Compound  Case  Method  Remark  log10(k_rev/s⁻¹) with zero-point energy correction at 125 °C  log10(k_rev/s⁻¹) with zero-point energy correction at 400 °C
V_O defect in the interface region of a-HfO2 on a-Al2O3  0.9 Å into the amorphous HfO2 from interface 1, total charge +2, reaction: H in the O vacancy + H on a nearby anion → the vacancy + H2  HISS + transition-state theory with a kT/h prefactor  one path at one site in one model; may include a change elsewhere in the stack; the products have a lower arrangement; not checked against measurements  6.5  9.3
near-interface N dangling bond back-bonded to two Si for Si3N4 on polar Al0.25Ga0.75N faces  5.5 Å into the amorphous Si3N4 from interface 1, the metal face, (0001), of Al0.25Ga0.75N against Si3N4, total charge 0, reaction: N• + H2 → N-H + H  r²SCAN+rVV10 + transition-state theory with a kT/h prefactor  one path at one site in one model; the released atom ends up bonded, not free; not checked against measurements  0.1  5.6
near-interface V_N, Si3N4 on the polar faces of GaN  3.4 Å into the amorphous Si3N4 from interface 1, the Ga face, (0001), of GaN against Si3N4, total charge +2, reaction: H in the N vacancy → the vacancy + H on a nearby anion  HSE06 + transition-state theory with a kT/h prefactor  one path at one site in one model; not checked against measurements  -8.8  0.3
host-network oxygen near the interface of a-In3GaZn2O8 covered by a-HfO2  3.4 Å into the amorphous HfO2 from interface 2, total charge +1, reaction: O-H → H on another O, sought towards the channel's middle  r²SCAN + transition-state theory with a kT/h prefactor  one path at one site in one model; the products have a lower arrangement; not checked against measurements  10.6  11.8
a Si dangling bond (backed by two N and one O) near the interface of Si4O5N2 on Si(001)  4.1 Å into the amorphous Si4O5N2 from interface 1, total charge 0, reaction: Si-H + H2O → Si-OH + H2  HISS + transition-state theory with a kT/h prefactor  one path at one site in one model; an end point may not be fully relaxed; not checked against measurements  -15.0  -3.3
near-interfacial V_O in model 2 of an amorphous SiO2/InGaZnO4 bilayer, both layers amorphous  6.4 Å into the amorphous InGaZnO4 from interface 2, total charge 0, reaction: the O vacancy + H2 → 2 H on its cations  HSE06 + transition-state theory with a kT/h prefactor  one path at one site in one model; an end point may not be fully relaxed; more than one step, with one saddle converged; not checked against measurements  0.8  6.0
Si DB with Si_2O backbonding near the HfO2/Si(001) interface  0.4 Å into the Si from interface 1, the upper (001) face of Si against HfO2, total charge 0, reaction: Si• + HF → Si-F + H  r²SCAN+rVV10 + transition-state theory with a kT/h prefactor  one path at one site in one model; the released atom ends up bonded, not free; an end point may not be fully relaxed; more than one step, with one saddle converged; not checked against measurements  -4.6  2.8
V_O defect in the interface region of a-Al2O3 on a-InGaZn4O7  2.1 Å into the amorphous Al2O3 from interface 2, total charge +1, reaction: H in the O vacancy → the vacancy + H on a nearby anion  r²SCAN + transition-state theory with a kT/h prefactor  one path at one site in one model; not checked against measurements  1.7  6.5
silicon dangling bond with three silicon back bonds near the interface of HfO2 on SiO2/Si(001)  0.6 Å into the Si from interface 4, the lower (001) face of Si against SiO2, total charge 0, reaction: Si-H → bare Si + H on a nearby anion  RPBE + transition-state theory with a kT/h prefactor  one path at one site in one model; the products have a lower arrangement; the same calculation in HSE06 missed its lab check  10.7  11.8
Si(001)/SiO2 interface  Si dangling bond (backed by three Si, a model of the Pb1 centre) near the interface, 0.6 Å into the Si from interface 2, total charge 0, reaction: Si-H + HF → Si-F + H2  HSE06 + transition-state theory with a kT/h prefactor  one path at one site in one model; the products have a lower arrangement; not checked against measurements  -12.0  -1.6
V_O defect in the interface region of a-HfO2 on a-InGaZnO4  0.5 Å into the amorphous InGaZnO4 from interface 2, total charge 0, reaction: the O vacancy + H2 → 2 H on its cations  r²SCAN + transition-state theory with a kT/h prefactor  one path at one site in one model; the H2 is bound to the site; not checked against measurements  5.0  8.5
near-interfacial dangling bond on a C atom that replaces a top-layer Si and bonds to three other C atoms in SiO2-covered polar-face 4H-SiC (model 4)  0.9 Å into the 4H-SiC from interface 1, the Si face, (0001), of 4H-SiC against SiO2, total charge +1, reaction: C-H + H in a bond of the channel → bare C + H2  HSE06 + transition-state theory with a kT/h prefactor  one path at one site in one model; the bonds that change differ from those named; this method missed its lab check  1.6  6.5